First-principles data

| compound | space group | case | experimental value | method | result |
|---|---|---|---|---|---|
| La2CoO4 | Cmce, No. 64 | ferromagnetically ordered | La2CoO4 (Cmce): ordered moment = 2.9 μB (for Co) | DFT-PBEsol | mean density of states in a window of roughly ±0.4 eV centred on EF 0.332 states/eV per atom; DOS spin polarization near EF -59.75 %; largest local magnetic moment (spin contribution) 1.458 μB |
| NaLi2AgI4 | I-4, No. 82 | - | - | DFT (r2SCAN) | energy per atom referenced to the I-42m atomic arrangement -1.136 meV atom⁻¹ |
| SnWS2Se2 | P-3m1 | - | - | LDA (VWN) | mean density of states in a window of roughly ±0.2 eV centred on EF 0.262 states/eV per atom |
| Cu2Ag | I4/mmm, No. 139 | - | - | vdW-DF2 | calculated E_gap 0.00 eV |
| Sr3IrO6 | Fm-3m | on the lattice of Ba3IrO6 | - | hybrid DFT (HSE06) | largest local magnetic moment (spin contribution) 1.762 μB |
| LaY2Co4Ga2 | C2/m, No. 12 | under uniaxial strain of +2.25% in the [001] direction | - | WC | calculated E_gap 0.00 eV |
| Pb2GeO4 | I4/mmm, No. 139 | in the unit cell of Ca2GeO4 | - | hybrid DFT (HSE06) | calculated E_gap 2.70 eV |
| Rb2PdH6 | Fm-3m, No. 225 | - | - | DFT (r2SCAN) | calculated smallest direct gap 3.849 eV |